DFT results

Task: estimate the HSE06 hybrid DFT result for germanium on the indium site with added hydrogen near the interface of a-HfO$_{2}$ on a-In$_{2}$O$_{3}$ (depth in a-In$_{2}$O$_{3}$ = 3.1 Å, relative to interface 1) (remark: one site in one model; shallow levels aren't counted).
Answer: stable charge with the Fermi level at the VBM of amorphous In2O3 4 e and stable charge with the Fermi level at the CBM of amorphous In2O3 2 e